DFT results

Compound; Space group; System; Functional; Volume per atom [Å3/atom]
BaSr3In4As2P2; I4mm; (1,1) superlattice; DFT-PBEsol; 29.6